Simulation summary

Calculations on TlLaP2S6 (P21/c) with r²SCAN+U ΔSCF yield a Stokes shift of Ce(III) luminescence of 0.52 eV. Calculations on Al2 Ca4 Mg1 O14 Si3 (P1, #1) (site: Ca1) with r²SCAN+U ΔSCF yield a Stokes shift of Ce(III) luminescence of 0.32 eV. With PBEsol ΔSCF, we obtain for Gd3AlO6 (Cmc21) a Stokes shift of Ce(III) luminescence of 0.51 eV.